Computed values

According to r2SCAN+rVV10, Zr₃S₄Te₂ (P3̄m1, trigonal) (+0.5% biaxial strain in the (0001) plane) has a perpendicular strain ε_⊥ along the (0001) normal of -0.275 %.
At the r²SCAN level, NaRuF₆ (R3̄, rhombohedral) (-1% biaxial strain in the (0001) plane) shows a perpendicular strain ε_⊥ along the (0001) normal of 0.752 %.
At the r²SCAN level, KNa₂Au₃SbP (R3m, rhombohedral) (+0.8% biaxial strain in the (0001) plane) shows a perpendicular strain ε_⊥ along the (0001) normal of -0.644 %.
At the r2SCAN+D3(BJ) level, 2H-tungsten diselenide (+0.75% biaxial strain in the (0001) plane) shows a perpendicular strain ε_⊥ along the (0001) normal of -0.293 %.
At the r²SCAN level, Mg₃Cd₃Se₂Te₄ (P3m1, trigonal) (+1% biaxial strain in the (0001) plane) shows a perpendicular strain ε_⊥ along the (0001) normal of -0.819 %.
According to r2SCAN+rVV10, HfZrPtSe₆ (P3m1, trigonal) (+1% biaxial strain in the (0001) plane) has a perpendicular strain ε_⊥ along the (0001) normal of -0.736 %.
At the HSE06+D3 level, InSiTe₃ (P3̄1m, trigonal) (+0.8% biaxial strain in the (0001) plane) shows a perpendicular strain ε_⊥ along the (0001) normal of -0.659 %.
According to r²SCAN, Al3P2As (P3m1) (+2.25% biaxial strain in the (0001) plane) has a perpendicular strain ε_⊥ along the (0001) normal of -1.066 %.